DFT results

- reaction Al(Cp)* → Al* + (Cp)* on Al-terminated γ-TiAl(110): rev-vdW-DF2 Al-C distance in the transition state (breaking bond) 3.08 Å, magnitude of the transition state's imaginary frequency (rigid slab) 43 cm-1, net Bader charge on the adsorbate in the transition state -0.83 e, zero-point correction to the forward barrier -0.05 eV
- reaction Al(acac)(CH3)2* → Al(acac)(CH3)* + CH3* on Rh(211), acac: acetylacetonate: rev-vdW-DF2 (remark: an earlier saddle may be higher) Al-C distance in the transition state (breaking bond) 2.98 Å, magnitude of the transition state's imaginary frequency (rigid slab) 252 cm-1, net Bader charge on the adsorbate in the transition state 0.18 e, zero-point correction to the forward barrier -0.05 eV
- Al(CH$_2$CHCH$_2$)(C$_2$H$_5$)$_2$* → Al(C$_2$H$_5$)$_2$* + CH$_2$CHCH$_2$* on Al/Rh-terminated RhAl(110): rev-vdW-DF2 Al-C distance in the transition state (breaking bond) 2.97 Å, magnitude of the transition state's imaginary frequency (rigid slab) 96 cm-1, net Bader charge on the adsorbate in the transition state 0.07 e, zero-point correction to the forward barrier -0.04 eV
- the reaction Al(CH3CH(CH2)CH3)3Cl* + TiCpCl2* → Al(CH3CH(CH2)CH3)2Cl* + Ti(CH3CH(CH2)CH3)CpCl2* on Al-terminated Al3Ti(110): rev-vdW-DF2 (remark: further bonds break past the saddle) Al-C distance in the transition state (breaking bond) 2.52 Å, C-Ti distance in the transition state (forming bond) 2.34 Å, magnitude of the transition state's imaginary frequency (rigid slab) 80 cm-1, net Bader charge on the adsorbate in the transition state -1.08 e, zero-point correction to the forward barrier 0.05 eV
- surface reaction Al(CH$_3$)$_3$_ads → Al(CH$_3$)$_2$_ads + CH$_3$_ads over Mo(111): rev-vdW-DF2 Al-C distance in the transition state (breaking bond) 2.61 Å, magnitude of the transition state's imaginary frequency (rigid slab) 44 cm-1, net Bader charge on the adsorbate in the transition state -0.30 e, zero-point correction to the forward barrier -0.04 eV
- Al(CH$_2$CHCH$_2$)Cl* → AlCl* + CH$_2$CHCH$_2$* on Al/Ir-terminated IrAl(110): rev-vdW-DF2 Al-C distance in the transition state (breaking bond) 2.99 Å, magnitude of the transition state's imaginary frequency (rigid slab) 125 cm-1, net Bader charge on the adsorbate in the transition state 0.47 e, zero-point correction to the forward barrier -0.02 eV
- Al(CH$_3$)$_3$(a) → Al(CH$_3$)$_2$(a) + CH$_3$(a) at the Al-terminated RuAl(100) surface: rev-vdW-DF2 Al-C distance in the transition state (breaking bond) 3.68 Å, magnitude of the transition state's imaginary frequency (rigid slab) 222 cm-1, net Bader charge on the adsorbate in the transition state -0.44 e, zero-point correction to the forward barrier -0.06 eV
- Al(Me-amd)(CH$_3$)* → Al(Me-amd)* + CH$_3$* on the Al/Sc-terminated Al$_3$Sc(111) surface, Me-amd: N,N'-dimethylacetamidinate: rev-vdW-DF2 Al-C distance in the transition state (breaking bond) 2.48 Å, magnitude of the transition state's imaginary frequency (rigid slab) 111 cm-1, net Bader charge on the adsorbate in the transition state -0.70 e, zero-point correction to the forward barrier -0.03 eV